Calculations on magnesium aluminium oxide (MgAl2O4) (Fd-3m, no. 227) (spinel structure, shear on (111) along [1-10], other stresses relaxed) with r²SCAN yield a distance between the Al-O neighbours that the load stretches most (at 0% shear strain) of 1.916 Å, a distance between the Al-O neighbours that the load stretches most (at 1.4% shear strain) of 1.923 Å, a distance between the Al-O neighbours that the load stretches most (at 3.5% shear strain) of 1.934 Å, a distance between the Al-O neighbours that the load stretches most (at 7% shear strain) of 1.953 Å, a distance between the Al-O neighbours that the load stretches most (at 10.5% shear strain) of 1.973 Å and a distance between the Al-O neighbours that the load stretches most (at 14% shear strain) of 1.994 Å.